First-principles data

According to DFT-PBE, hexagonal LiPd(11-20) surface (P-6m2) (6.9 Å thin film) (remark: doubtful: it includes the strain energy of another functional's geometry) has a γ_surf of 1.11 J/m2.
At the DFT-r2SCAN level, a neutral vacancy on the N sublattice (site 4 of 6) in monoclinic GaAlB4N6 (Cm) (36-atom supercell) shows a total spin magnetic moment of the cell of 1 μ_B and a maximum local spin moment of 0.119 μ_B.
According to DFT (LDA), a sheet of YCl (R-3m) (3 layers) has a work function Φ of 5.05 eV.
At the PBE+D3(BJ) level, a sheet of monoclinic BiSbTe3 (Cm) (layer count 1) shows an electron affinity χ of 4.21 eV.
According to SCAN, Ga on the Zn site (next to 1 Se and 3 Te) in orthorhombic Zn4SeTe3 (Amm2) (6.25% Ga substitution) has a calculated widest gap in the density of states around EF of 0.827 eV and a calculated HOMO-LUMO gap of 0.000 eV.
According to PBE+D3, a neutral vacancy on the Se sublattice in cubic Na3SbSe4 (supercell size: 32 atoms, reference: pure elements) (remark: doubtful: it includes the strain energy of another functional's geometry) has an E_f of 0.60 eV.
According to DFT-r2SCAN, a sheet of BiTaSe4 has a work function Φ of 5.70 eV.
According to DFT-r2SCAN, rhombohedral Sc4Al3N7 (R-3m) has a unit cell dimension a of 3.058 Å and a lattice constant c of 52.30 Å.
According to DFT-PBEsol, a neutral Ca vacancy in CaPd2P2 (I4/mmm) (25-atom cell, from the pure elements) has an E_f of 3.42 eV.
According to DFT-PBE, pyrite-type HAlO2 (remark: doubtful: it includes the strain energy of another functional's geometry) has an E_form of -2.07 eV per atom. Measurements on HAlO2 (boehmite, Cmcm) find a formation enthalpy of -990.4 kJ/mol (298.15 K).
According to DFT (LDA), triclinic ScInGa2Al4O12 (P1) (remark: doubtful: it includes the strain energy of another functional's geometry) has an E_form of -2.92 eV per atom.
At the r²SCAN+SOC level, a (11-20) film of TaC (about 11 Å thick, with Si for the outermost C) shows a density of states N(E) averaged over approximately EF ± 0.2 eV of 0.671 states/eV per atom.
According to DFT-PBEsol, TiBiFeRuO6 (R3) has an E_form of -1.56 eV per atom.
According to PET-OMat-S (machine-learned potential), monoclinic Co4HfZrSi4 (C2/m) (remark: without LO-TO splitting) has a top zone-centre optical mode of 498 1/cm.
According to HSE06@PBE, tetragonal YOCl (P4/nmm) (ε_biaxial = -1.5%, strain plane (001)) has a calculated widest gap in the density of states around EF of 6.469 eV and a calculated HOMO-LUMO gap of 6.469 eV.
According to DFT-PBE, Cr on the Mo site (next to 5 S and 1 Se) in monoclinic W2Mo2S5Se3 (Cm) (substitution level 1/4) (remark: doubtful: it includes the strain energy of another functional's geometry) has a substitutional energy of 0.90 eV.
At the PBE+D3(BJ) level, Sb on the Mo site (site 2 of 2) in hexagonal WMo3S8 (P-6m2) (substitution level 1/12) shows a unit cell dimension a of 3.185 Å, a lattice constant c of 24.02 Å, a mean dopant-site bond length (CN = 6) of 2.513 Å and an atomic volume change ΔΩ/Ω0 of 1.597 %.
At the DFT-PBE level, a sheet of TaNbS4 shows a work function Φ of 5.18 eV.
According to DFT (LDA), cubic RuTi(110) surface (Pm-3m) (10.7 Å thin film) has a work function Φ of 4.78 eV.
According to DFT-PBE, a neutral Zr vacancy (site 1 of 2) in HfZr3O8 (P-4m2) (48-atom cell, from the pure elements) (remark: doubtful: it includes the strain energy of another functional's geometry) has an E_f of 15.80 eV.
At the DFT (LDA) level, S on the N site (next to 3 Al and 1 Sc) in trigonal ScAlN2 (P3m1) (substitution level 1/18) (remark: doubtful) shows a total spin magnetic moment of the cell of 0.009 μ_B and a maximum local spin moment of 0.002 μ_B.
At the PBE+D3(BJ) level, a sheet of monoclinic BiSb3Se2Te4 (Pm) (layer count 1) shows an energy of cleavage of 0.46 J/m2.
At the DFT-PBEsol level, rhombohedral Al2AsSb(11-20) surface (R3m) (8.4 Å thin film) shows an electron affinity χ of 4.29 eV.
According to PET-OMat-S+D3(BJ) (machine-learned potential), orthorhombic Ag2S(100) surface (Cmcm) (9.3 Å thin film) has a γ_surf of 0.56 J/m2.
At the DFT-PBE level, Cu (Fm-3m) shows a density of states N(E) averaged over approximately EF ± 0.4 eV of 0.336 states/eV per atom.
At the DFT-PBEsol level, the (100) surface of Sc3Al2N5 (C2/m) (4.4 Å film) shows a γ_surf of 3.48 J/m2.
At the DFT-PBEsol level, monoclinic OsSbSe(001) surface (P21/c) (11.8 Å thin film) shows a work function Φ of 4.66 eV.
At the DFT-r2SCAN level, InGaBAlP4 (Pm) shows a ρ of 3.749 g/cm³, an average nearest-neighbor distance ⟨dNN⟩ of 2.208 Å, a unit cell dimension a of 7.529 Å, a lattice parameter b of 3.747 Å, a lattice constant c of 11.49 Å and a β (conventional cell) of 108.9 °.
According to DFT-PBE, the (11-20) surface of GaAlInP3 (P3m1) (9.9 Å film) (remark: doubtful: it includes the strain energy of another functional's geometry) has a γ_surf of 0.69 J/m2.
According to DFT-HSE06, tetragonal MgZnO2 (P4/mmm) has a calculated bandgap of 3.22 eV. In the lab, Mg0.5Zn0.5O (alloy) shows a band gap of 4.5 eV (film, metastable solid solution).
According to PBE+D3(BJ), neutral interstitial S in trigonal ScNbS2Se2 (P3m1) (supercell size: 24 atoms, reference: pure elements) has an E_f of -1.30 eV.
At the DFT-r2SCAN level, a neutral interstitial H atom in orthorhombic ZrTi3O8 (C222) (supercell size: 36 atoms, reference: pure elements) (remark: doubtful: it includes the strain energy of another functional's geometry) shows an E_f of 0.37 eV.